DFT results

Crystal & Space group & Theory & net spin moment [μ_B/atom] \\
\hline
Cd1 F1 H1 Se1 & P6cc & r²SCAN & 0.00 \\
Be1 K2 S4 Si1 & C2 & r²SCAN & 0.00 \\
P2 S6 Th1 & P4$_2$/m & HSE06+D3 & 0.00 \\
bismuth tin selenide (BiSnSe) & P-3m1 & r²SCAN+rVV10 & 0.00 \\
CsCuO & Cmcm & r²SCAN & 0.00 \\
calcium magnesium silicide (CaMgSi) & Pnma & r²SCAN+rVV10 & 0.00 \\
rubidium fluoride (RbF$_2$) & C2/m & r²SCAN+rVV10 & 0.00 \\
calcium scandium selenide (CaSc$_2$Se$_4$) & P2/m & r²SCAN+rVV10 & 0.00 \\
Mg5HgIn3Al & P4mm & r²SCAN & 0.00 \\
intermetallic NaAuBi & P-6m2 & LDA & 0.00 \\
barium palladium phosphide (BaPd$_2$P$_2$) & P4/mmm & r²SCAN+rVV10 & 0.00 \\
barium metaphosphate (BaP$_2$O$_6$) & Pna2$_1$ & r²SCAN & 0.00 \\
intermetallic LiHg$_4$ & Im-3m & r²SCAN & 0.00 \\
Li7BaCd & P4/mmm & r²SCAN+rVV10 & 0.00 \\
zirconium tritelluride (ZrTe$_3$) & P2$_1$/m & r²SCAN+D4 & 0.00 \\
LuSI & Pmmn & r²SCAN & 0.00 \\
bismuthyl bromide (BiOBr) & Cmcm & HSE06+D3 & 0.00 \\
scandium tantalum nitride (Sc$_4$TaN$_5$) & R-3m & r²SCAN & 0.00 \\
B3 Br1 Li1 N3 & P-6 & rev-vdW-DF2 & 0.00 \\
Bi3 Cl7 S1 & P3m1 & r²SCAN+rVV10 & 0.00 \\
copper zinc scandium fluoride (CuZnScF$_6$) & R3 & r²SCAN & 0.00 \\
LiSbTeO6 & P312 & r²SCAN & 0.00 \\
Al1 H1 S2 & Cc & r²SCAN & 0.00 \\
Hf2PbH2 & P-3m1 & rev-vdW-DF2 & 0.00 \\
zirconium(III) fluoride (ZrF$_3$) & P6$_3$/mcm & rev-vdW-DF2 & 0.00 \\
C1 O4 Ta1 & Cmmm & r²SCAN+rVV10 & 0.00 \\
intermetallic LiCaAg & Pnma & r²SCAN & 0.00 \\
Al8C3N4 & R-3m & r²SCAN+rVV10 & 0.00 \\
HfMoNi6 & P-6m2 & r²SCAN & 0.00 \\
N1 P1 S2 & C2 & r²SCAN+rVV10 & 0.00 \\
AgCdI3 & Cc & GGA-PBEsol & 0.00 \\
K4HfTe3Br2 & Cmcm & r²SCAN+rVV10 & 0.00 \\